Calculated properties

Gd₉Ti₆NbO₂₈ [P1, triclinic]
functional: r²SCAN
computed bandgap: 3.2 eV